hexagonal Ag2Au3In (space group P-6m2) by MS-PBEl → density of states within about 0.2 eV of the Fermi level 0.269 states/eV per atom
cubic Cu4HfW (space group F-43m) by PBEsol → density of states within about 0.2 eV of the Fermi level 1.251 states/eV per atom, spin polarisation near the Fermi level 2.90 %, shear modulus (Hill average) 63.52 GPa, Young's modulus (Hill average) 171.1 GPa, elastic constant C11 269.3 GPa, elastic constant C12 144.4 GPa
rhombohedral C2In3 (space group R-3m) by r2SCAN → density of states within about 0.2 eV of the Fermi level 0.454 states/eV per atom
orthorhombic SeSiZr3 (space group Cmcm) by HSE06 → density of states within about 0.2 eV of the Fermi level 0.297 states/eV per atom
orthorhombic Al2NiRu2Ti (space group Cmmm), using the TiRu2RhAl2 cell parameters by PBEsol → density of states within about 0.2 eV of the Fermi level 0.259 states/eV per atom
tetragonal CdIn2LaZn (space group I-4m2) by HSE06 → density of states within about 0.2 eV of the Fermi level 0.219 states/eV per atom
tetragonal Ag2CaInS4 (space group I-42m) by r²SCAN+D3(BJ) → density of states within about 0.2 eV of the Fermi level 0.153 states/eV per atom
tetragonal Hf2Pt3Sc (space group P4/mmm) by r2SCAN → density of states within about 0.2 eV of the Fermi level 0.719 states/eV per atom, Drude plasma energy (mean over directions) 5.784 eV, Drude plasma energy (in the basal plane) 6.317 eV, resistivity times mean free path, ρλ (mean over directions) 8.761 10⁻¹⁶ Ω m², resistivity times mean free path, ρλ (in the basal plane) 7.556 10⁻¹⁶ Ω m², resistivity times mean free path, ρλ (along c) 12.87 10⁻¹⁶ Ω m²
cubic Ag7Pt (space group Fm-3m), using the Rh7Pt cell parameters by PBEsol → density of states within about 0.2 eV of the Fermi level 0.229 states/eV per atom
hexagonal MgSn5 (space group P-62m), +2.25% strain applied along the [0001] axis by PBEsol → density of states within about 0.2 eV of the Fermi level 0.500 states/eV per atom, uniaxial stress, positive in tension 1.483 GPa
rhombohedral Ca2Pt3Rh (space group R-3m), +6.75% [1-100]/[0001] shear strain by HSE06 → density of states within about 0.2 eV of the Fermi level 0.315 states/eV per atom, energy relative to the unstrained cell 16.83 meV/atom, shear stress 4.363 GPa
monoclinic AlIn (space group P21/m), using the InSn cell parameters by HSE06 → density of states within about 0.2 eV of the Fermi level 0.404 states/eV per atom, mean Fermi velocity 12.44 10⁵ m/s